Simulation summary

GeC (space group R-3m), +3% biaxial strain in the (10-10) plane, other dimensions held / HSE06 hybrid DFT / computed lowest direct band-gap energy E_dir 2.365 eV
PdSn (space group Cmcm) / BEEF-vdW / formation enthalpy -0.43 eV/atom